Calculated properties

- wurtzite GaN, nearest-neighbor As_N–V_N pair, total magnetization (μB): 0 for q = +1, 1 for q = 0, metastable minimum for q = +1: HSE06 + one-dimensional multiphonon theory (remark: such values missed their lab check badly, and real capture can be far faster) direct MPE electron capture cross section at 300 K (initial charge +1) 1.8e-14 cm², direct MPE electron capture cross section at 150 K (initial charge +1) 4e-14 cm², direct MPE electron capture cross section at 450 K (initial charge +1) 1e-14 cm², direct multiphonon electron capture coefficient at 300 K for the defect in charge state +1 4.6e-07 cm³/s, E_a of the electron capture cross section around 300 K, defect initially in charge state +1 -0.03 eV
- Bi at the (530)[001] Σ17 symmetric tilt GB in bcc Mo, solute on the Mo site 1.9 Å away from the interface plane, boundary area of 0.87 nm² per solute atom: r²SCAN (remark: this method missed its lab check) solute segregation energy, referenced to a substitutional site in bulk Mo (negative values favour segregation) -1.31 eV
- the aqueous cleavage of the Si-O bond of Si(OH)2F-OSi(OH)3 (a cluster model of SiO2) by water, 6 further explicit waters, in pure water, associative path: r2SCAN-D4/SMD//B3LYP-D4 (remark: this method missed its lab check) ΔG‡ at 25 °C (maximum rise in G from the reactants or any prior minimum) 47.4 kJ/mol, per-bond log10 TST rate (rate in s⁻¹) in water alone at T = 25 °C 4.5
- the reaction Ru(CO)5* → Ru(CO)4* + CO* on Ru(0001) precovered with 10.1 O per nm², 1.59 nm² cell: rev-vdW-DF2 TS Ru···C distance (bond cleavage) 2.85 Å, TS imaginary mode frequency with a frozen slab (absolute value) 53 cm⁻¹, Bader charge on the adsorbate in the transition state (net) -0.05 e, ΔZPE‡ (forward) -0.02 eV
- oxygen vacancy (V_O) close to the interface between amorphous HfO2 and amorphous SiO2 (model 2), 1.8 Å into the amorphous HfO2 from interface 1, total charge 0, reaction: among the atoms of the O vacancy + H2, a step that breaks Hf-O, Hf-O, Hf-H, Hf-H, Hf-O and Hf-O and forms Hf-H, Hf-H, Hf-O and Hf-H: r2SCAN+rVV10 (remark: one path at one site in one model; not checked against measurements) reaction energy (negative = exothermic) -0.74 eV
- hydroxylated monoclinic HfO2(001) surface (7.6 bridging OH/nm²), surface Hf atom (bonded to 6 O; 1.6 Å below the adsorbate-free surface's top heavy atom) beside the adsorbed product of the step O-H* + (O)2Hf(NMe2)2* → (O)3Hf(NMe2)* + HNMe2 (earlier: Hf(NMe2)4 binds at O-H and loses NMe2 as HNMe2, then the grafted group loses NMe2 as HNMe2 to another O-H), coverage = 0.95/nm2: HSE06 ΔSCF on r2SCAN+rVV10 geometries (remark: its lab check passed, but had no case like this; the product may have lower forms; less sure for a transition metal in a compound) XPS chemical shift of Hf 4f7/2 from the substrate component 0.03 eV
- the reaction CHCCCHO* + O* → CHCCCO* + OH* on Ir(100): harmonic transition-state theory on optB88-vdW//rev-vdW-DF2 (remark: the same calculation in rev-vdW-DF2 missed its lab check on barriers) common logarithm of the rate constant of the forward reaction in s⁻¹ per site, at 200 °C and unit coverages 3.3, common logarithm of the rate constant of the forward reaction in s⁻¹ per site, at 300 °C and unit coverages 5.1, common logarithm of the rate constant of the forward reaction in s⁻¹ per site, at 400 °C and unit coverages 6.5, log10 of the reverse rate constant in s⁻¹ at 300 °C, per site at unit coverages 2.7
- monoclinic ZrO2, N_O defect, O site in a shell of 3 Zr, mean radius 2.09 Å, charge states +5 and +4 with net moments of 0 μB and 1 μB respectively: HSE (remark: it has rearranged away from the named sites; such energies were too low in their lab check) E_em^vert (e⁻ capture, initial q = +5) 2.99 eV
- N on O's site near the interface of amorphous SiO2 on amorphous InGaZnO4, 1.3 Å into the amorphous SiO2 from interface 1: HSE (remark: one site in one model; this method missed its lab check) thermodynamic charge-state transition energy (+1/0) measured from the valence band top of amorphous InGaZnO4 0.97 eV, thermodynamic charge-state transition energy (0/-1) measured from the valence band top of amorphous InGaZnO4 1.91 eV
- rock-salt MgO, Cr_Mg defect, neutral defect with 4 unpaired electrons, concentration 1 × 10²⁰ cm⁻³: PBEsol (partly with r2SCAN force constants) + T-matrix and Boltzmann transport (remark: the same calculation in r2SCAN missed its lab check; leaves out scattering by the defect's spin or reorientation; may not be converged in the phonon mesh; sensitive to a small gap between the defect's levels) lattice thermal conductivity (T = 300 K, boundary mean free path Λ_b = 20 nm) 17.6 W/(m K), lattice thermal conductivity (T = 300 K, boundary mean free path Λ_b = 100 nm) 27.3 W/(m K), lattice thermal conductivity (T = 300 K, boundary mean free path Λ_b = 1000 nm) 35.9 W/(m K)
- YAG (Y3Al5O12) in Ia-3d, Co on Al's site, on the 16a site with 6 O neighbours at a mean 1.92 Å, with the pure elements as reservoirs: r2SCAN with HSE06 band edges (remark: not checked against measurements) defect formation enthalpy with the Fermi energy at midgap 5.46 eV, lowest-formation-energy charge state at midgap 0.00 e
- CuAu-I ordered InGaAs2 in P-4m2, Os on Ga's site, In and Ga in alternate (001) planes (the real alloy is mostly random), charge +1, atom: As with 1 Os at 2.37 Å, 1 Ga at 2.54 Å and 2 In at 2.67 Å, 2.4 Å from the defect: r2SCAN ΔSCF (remark: such values missed their lab check; one k-point can split like atoms by about 0.3 eV) As 3d core-electron binding energy shift (ΔCEBE) relative to the pristine lattice 0.35 eV, initial-state term of ΔE_B(As 3d) (defective minus perfect crystal) 0.46 eV, screening contribution to the As 3d binding-energy shift with respect to the pristine crystal -0.11 eV
- bare AlN(10-10), B atom (in B2H6; bonded to 3 H, and to N of the surface) of reacted B2H6 (rearranged), coverage 1.08 per nm²: HSE06 ΔSCF on r2SCAN+rVV10 geometries (remark: its lab check passed, but had no case like this; other products may be lower) B 1s core ionization energy (relative to the vacuum level of the surface with no adsorbate, calibrated using one experimental peak) 194.75 eV
- Si(100)-2×1 with the dangling bond of every dimer atom saturated by one H, etch step (*Si)2(*SiH)Si• + IF5(g) → (*Si)2(*SiH)SiF + IF4(g) (the dangling bond taking F from IF5), lateral cell size: 1.18 nm²: RPBE//r2SCAN+rVV10 (remark: not checked against measurements; other bonds change too) E(separated products) − E(separated reactants) -1.99 eV, ΔE (separated reactants → adsorbed products) -2.68 eV, desorption energy of the gas-phase product 0.69 eV
- amorphous In-Ga-Zn-O (In:Ga:Zn = 1:2:1), Ga atom (bonded to 4 O at 1.84 to 1.91 Å) (the higher in coupling of 2 such), melt-quench model no. 6, without defects: LAK on r2SCAN geometries (remark: such values missed their lab check; a learned potential made the glass) gallium-71 quadrupolar coupling C_Q 33.1 MHz
- InGaZnO4 glass, reaction In-O + H2 → In-H + H-O of one molecule with one In-O bond, average of 3 typical bonds: r2SCAN+rVV10 (remark: this method missed its lab check on reaction energies; a learned potential made the glass; the search is unsure in glasses with a metal; reducing the cations instead may be far more favourable) energy change on reaction, starting from the free gas and the gas-free glass (negative when favoured) 1.18 eV
- α-cristobalite SiO2(101) with 4.9 single silanols per nm², band of the symmetric N-C stretch of CH3 bonded to N (mixed with the rock of CH3 bonded to N; Si-N stretch of N bonded to two C and Si; the higher in wavenumber of 2 such; one mode per cell) at the reacting site after the step O-SiMe3* + SiH(NMe2)3 → O-SiH(NMe2)2* + SiMe3(NMe2) (earlier: SiMe3(NMe2) binds at O-H and loses NMe2 as HNMe2), 1.6 nm² cell: r2SCAN+rVV10 (remark: not checked against measurements; the product may have lower forms) integrated IR absorption intensity per cell, polarised along the surface normal 18 km/mol
- W(001)/Hf0.5Zr0.5O2 (orthorhombic)/W(001) + 6.0 O/nm², W atom (bonded to 1 H at 1.86 Å and 10 W at 2.69 to 3.28 Å; bonded to the added H; 3.1 Å into the electrode from the electrode's outer plane that the polarization points towards) at interstitial H (3.1 Å into the electrode from the electrode's outer plane that the polarization points away from) in a stack: PBEsol ΔSCF on r2SCAN geometries (remark: atoms' shifts narrowly missed their lab check; one small model of the interface; the stack has a lower, rebuilt form) W 4f7/2 BE (vs. E_F, calibrated to one measured line) 31.15 eV, W 4f CLS vs. the average BE in the defect-free electrode interior 0.10 eV, initial-state component of the W 4f binding-energy shift, referenced to the average peak position inside the electrode in the defect-free structure 0.11 eV, final-state shift ΔE_final(W 4f) from the defect-free electrode-interior average -0.01 eV
- gaseous SiHFBr, name: bromofluorosilyl radical: binary-encounter-Bethe (BEB) theory on G0W0 levels//ωB97X-D3(BJ) (remark: not checked against measurements) Maxwellian-averaged ionization rate coefficient at an electron temperature of 2 eV 2.3e-16 m³/s, Maxwellian-averaged ionization rate coefficient at an electron temperature of 3 eV 1.9e-15 m³/s, Maxwellian-averaged ionization rate coefficient at an electron temperature of 5 eV 1.2e-14 m³/s, Maxwellian-averaged ionization rate coefficient at an electron temperature of 10 eV 6.2e-14 m³/s
- clean Cu(110) surface after addition of 8.4 Cl/nm², recoil ejection of CuCl from the surface, CuCl kicked as a unit along the outward surface normal, shared ligands included, bound by 7 Cu-Cu, 1 Cu-Cl and 2 Cl-Cu bonds, Cu 1.82 Å below the topmost atom, 0.72 nm² supercell, T = 0 K, one 5.587 eV recoil trajectory: r2SCAN molecular dynamics E_kin,⊥(CuCl) at t = 141.97 fs 1.78 eV, E_kin,⊥(CuCl) at t = 167.93 fs 1.38 eV, E_kin,⊥(CuCl) at t = 203.66 fs 0.93 eV, E_kin,⊥(CuCl) at t = 243.84 fs 0.71 eV
- β-Si3N4(0001) surface with 6.0 NH2 and 6.0 NH groups per nm², C atom (in a molecule with no bond to the surface; bonded to 3 H and C; one of 4 alike) of intact adsorbed Si(OEt)4, coverage = 0.67/nm2: r2SCAN ΔSCF on r2SCAN+rVV10 geometries (remark: its lab check passed, but had no case like this) C 1s core ionization energy (relative to the vacuum level of the surface with no adsorbate, calibrated using one experimental peak) 289.76 eV
- outward N diffusion at Rh(100), 10.4 N/nm² adlayer (6 per cell), initial state: weakest-bound atom at its most stable site up to 2.15 Å deep, final state: at its most stable surface site, others adsorbed throughout: RPBE on rescaled rev-vdW-DF2 geometries (remark: not checked against measurements; a whole plane shifted sideways, so it may depend on the slab's size; metastable, as a structure with one of the layer's atoms under the surface lies lower; a lower route may have been missed) zero-point-exclusive overall barrier height 0.34 eV
- BN in F-43m, cubic, nearest-neighbor Mg_B–Mg_B pair, charge 0, spin 1, about C2v symmetry, nucleus: N with 2 B at 1.46 to 1.47 Å and 2 Mg at 1.86 Å, with the most spin: r2SCAN on HSE06 geometries (remark: probably depends on the cell's size) atomic spin population (Voronoi partitioning) 0.456 electrons
- Ge(100)-(2×1), with one OH and one H on each dimer, and every OH on the same side of the row, band of the umbrella of CH3 bonded to C (mixed with the wag of CH2 bonded to C and N; 3 modes per cell) at the reacting site after the step O-H* + Hf(NEtMe)4 → O-Hf(NEtMe)3* + HNEtMe, 1.3 nm² cell: r2SCAN+rVV10 (remark: not checked against measurements; the product may have lower forms) integrated IR absorption intensity per cell, polarised along the surface normal 5.4 km/mol
- solid Al2(C7H17N2O)2(Me)4 (C7H17N2O has SMILES CN(C)CC([O-])CN(C)C), molecular crystal, s.g. P-1, 1 formula unit per primitive cell, hypothetical, indium-analogue packing, disorder resolved into an ordered model: rev-vdW-DF2 Γ-point frequency of the lowest optical branch 40 cm⁻¹
- near-interface Si dangling bond with two O and one Si back-bonds at SiO2 on Si(001) (model 2), 0.9 Å into the amorphous SiO2 from interface 1, total charge 0, reaction: Si-Cl + H2O → Si-OH + HCl: r²SCAN (remark: one path at one site in one model; only H's modes are counted, with one too many at the saddle; not checked against measurements) ZPE correction to the forward barrier (H) -0.044 eV, ΔE_ZPE‡ (forward, D) -0.031 eV, zero-point contribution to the barrier of the back reaction with hydrogen 0.059 eV, ZPE correction to the reverse activation energy (D) 0.042 eV, ΔZPE of reaction for H -0.103 eV, ΔE_ZPE (reaction, D) -0.073 eV
- amorphous gallium-zinc oxide (5:1 Ga:Zn), Ga atom (bonded to 5 O at 1.79 to 2.28 Å), melt-quench model no. 5, without defects: r2SCAN with semicore states (remark: such values missed their lab check; a learned potential made the glass) gallium-71 quadrupolar coupling C_Q -20.4 MHz
- uncovered (110) surface of TiO2 with the rutile structure, ordered monolayer of the sulfonic acid C8H18O3S (R-SO3H → RSO3* + H*, R = octyl, H* on a surface anion), packing density 5.23 molecules/nm², 2 per supercell: rev-vdW-DF2 (remark: not checked against measurements; sensitive to the slab's thickness; not every molecule is bonded to the surface; protons moved, so the layer isn't quite the equation's product) monolayer formation energy per molecule from the uncoated substrate and the vapor (negative values favorable) -2.07 eV, energy change per unit area on reaction of the gas with the uncoated surface (negative if energy is released) -10.8 eV/nm²
- InP in F-43m, cubic, C on In's site at the In core of the 30° Shockley partial, Burgers vector 1/6⟨112⟩, line along ⟨110⟩, glide plane (111), core structure: glide set, with its core atoms paired along the line, one defect per 16.7 Å of line: r²SCAN (remark: this method missed its lab check in Si; includes the potential of a charged line, which depends on the cell) segregation energy to the dislocation for charge state +1, sign chosen so that positive means attraction 1.68 eV
- beta-ZrF4 (100), ligand transfer F* + Al(CH3)2(OCH3) → OCH3* + AlF(CH3)2, which hands OCH3 to a top Zr atom (originally bonded to 6 F), in-plane supercell area: 1.54 nm2: HSE06-D3(BJ)//r2SCAN+rVV10 (remark: r2SCAN+rVV10 missed its lab check on barriers; a higher saddle may lie on the way; a lower path may exist; a more strongly bound state lies off this path) effective barrier including desorption, defined as the largest rise from any state to a later state 1.76 eV
- corundum (Al2O3), nearest-neighbor Ge_Al–Mg_Al pair, charge +1, spin 1/2, about C1 symmetry, nucleus: O with 3 Al at 1.85 to 2.22 Å and 1 Mg at 2.01 Å, with the most spin: r2SCAN on HSE06 geometries (remark: HSE06, which gave the structure, may spread the hole too far) eQV_zz/h at the ¹⁷O nucleus -9.62 MHz, atomic spin population (Voronoi partitioning) 0.538 electrons
- cubic BAs, nearest-neighbor As_B–H_i pair, charge +1, C3v symmetry, local vibrational mode: the highest of 2, mainly a stretch of As-H: r²SCAN (remark: the cell may be too small) v = 0 → 1 transition wavenumber in this mode's one-dimensional anharmonic potential 1975 cm⁻¹, anharmonic v = 0 → 2 transition wavenumber 3871 cm⁻¹, anharmonic v = 0 → 1 transition wavenumber on deuteration (H → D) 1420 cm⁻¹, anharmonic H/D frequency ratio 1.391, relative anharmonic correction to the harmonic frequency -4.1 %